DFT results

Q: What does DFT (r2SCAN) give for La2Pt4InSn in P-3m1?
A: The color coordinate L* is 71, the a* (CIELAB colour) is 10, the CIELAB b* is 1 and the chroma C* is 10.